HSE06 predicts that Si₄AsN₃O₂ (P1, #1) has a median energy of the optical transitions of 9.347 eV.

SCAN+rVV10 predicts that a (110) slab of BaTiV₂O₈ (C2/m, #12) (14.1 Å film) has an ionization energy of 5.21 eV.

HSE03 predicts that Mo₃VSe₈ (Pmm2, #25) has a density of states within about 0.4 eV of the Fermi level of 0.258 states/eV per atom.

PBEsol+D3 predicts that Mg₂Ge₂PAs₃ (C2, #5) has a mean electron mass of 0.09 m_e.

MACE-MPA-0 (machine-learned potential) predicts that the (10-10) surface of TlNO2 (P3121) (11.1 Å film) has a surface energy of 0.08 J/m2.

PBEsol+DMFT gives Mn4Fe2PtNi3 (P4mm) a largest lasting moment of a d shell in the paramagnet of 3.410 μB and a largest instantaneous moment of a d shell of 3.593 μB.

HSEsol gives a (100) slab of LaPd₅Al₂ (I4/mmm, #139) (10.4 Å film) (remark: doubtful: it includes the strain energy of another functional's geometry) a surface energy of 1.58 J/m2.

mBEEF gives Ba₂As₃P₃ (Cm, #8) a volume of 27.3 Å³/atom.

LDA predicts that the (110) surface of Ti3GaO (Cmcm) (8.9 Å film) (remark: doubtful: it includes the strain energy of another functional's geometry) has a surface energy of 2.42 J/m2.

TM predicts that a sheet of Ge2Si10H3 has an electron affinity of 3.86 eV.

LDA gives Cd replacing Si in C54 TiSi₂ (Fddd, #70) (25% Cd) a density of states within about 0.4 eV of the Fermi level of 0.740 states/eV per atom.

MS0 predicts that FrCuO (Cmcm) has a mean electron mass of 0.68 m_e.

HSE06 predicts that a neutral vacant Ca site in Ca₂Cu₃ZnGe₄ (P4̄m2, #115) (30-atom cell, from the pure elements) (remark: doubtful: it includes the strain energy of another functional's geometry) has a defect formation energy of 3.59 eV.

optB88-vdW gives NbO (Pm-3m) a density of states within about 0.4 eV of the Fermi level of 0.418 states/eV per atom.

PBEsol predicts that a 2D form of SnPtS₂Se₂ (remark: doubtful) has an ionization energy of 5.40 eV.

PBEsol predicts that a (101̄1) slab of A-La₂O₃ (8.9 Å film) has a surface energy of 1.14 J/m2.

PBEsol predicts that Zr substituting for Ti in Ti3Zn3N (Fd-3m) (1 in 12) has a substitution energy of 0.12 eV.

r2SCAN predicts that CoNi₅Al₉ (R3, #146) has a density of 4.896 g/cm³, a mean distance to the nearest neighbour of 2.413 Å, a lattice constant a of 6.922 Å, a lattice constant c of 14.60 Å, a mean distance from Co to its 11 nearest neighbours of 2.512 Å and a mean distance from Ni to its 11 nearest neighbours of 2.529 Å.

HISS predicts that a (100) slab of Be₃ZnO₄ (I4̄2m, #121) (10.0 Å film) has an electron affinity of 5.64 eV.

AM05 gives P substituting for O (next to 2 Ca and 3 In) in CaIn2O4 (Cmcm) (1 in 16) a net spin moment of the cell of 1 μB and a largest spin moment on one atom of 0.416 μB.

r2SCAN gives Bi replacing Se (site 2 of 3) in Mg₂Pb₅S₄Se₃ (Cm, #8) (1 in 9) a lattice constant a of 7.148 Å, a lattice constant b of 4.128 Å, a lattice constant c of 24.37 Å, a mean distance from the doped site to its 6 nearest neighbours of 3.051 Å and a change in volume per atom of 1.194 %.

HSE06 gives the (110) surface of Ti2NbRh3 (P4/mmm) (8.2 Å film) (remark: doubtful: it includes the strain energy of another functional's geometry) a surface energy of 2.10 J/m2.

r2SCAN predicts that reidite (ZrSiO₄) has an energy of formation of -3.40 eV/atom. As measured, ZrSiO4 (zircon, I41/amd) has a formation enthalpy of -2033.4 kJ/mol (298 K).

HSE06 gives Ti2WCo3Ge3 (Amm2) a density of states within about 0.4 eV of the Fermi level of 0.408 states/eV per atom, a spin polarisation near the Fermi level of 7.42 % and a largest spin moment on one atom of 1.611 μB.